DFT results

CH2OH adsorbed on Ru(0001) in the presence of 1.3 preadsorbed ethylbenzene molecules per nm², 1.59 nm² cell, PhEt: ethylbenzene by rev-vdW-DF2 -> shortest bond from adsorbate C to surface Ru 2.13 Å, shortest bond from adsorbate H to surface Ru 1.99 Å, shortest bond from adsorbate O to surface Ru 2.29 Å, longest C-H bond length within the adsorbate 1.15 Å, C-O bond length within the adsorbate 1.48 Å, O-H bond length within the adsorbate 0.98 Å